First-principles data

Within r2SCAN+rVV10 with independent particles and G0W0's gap, at long wavelengths, Sr2BN2Cl (Pnma) (gap: G0W0, wavelength: 589, thickness: 500) is found to have a long-wave refractive index by independent particles of 1.80 and a long-wave birefringence by independent particles of 0.116.
Within DFT (r2SCAN), Na2CrAs2 (I-42d) is found to have a formation energy of -0.4 eV/atom.